Computed values

Crystal; Symmetry; Method; Remark; E_mix (ref. NaBaIn3P4 and NaBaGa3P4, both P-43m) [meV per atom]
NaBaInGa2P4; P-42m; DFT (PBEsol); doubtful: it includes the strain energy of another functional's geometry; -12.21